Simulation summary

cubic indium titanium oxide (InTiO3) (space group Pm-3m, cubic) by GGA-PBE => volume 12.0 Å³/atom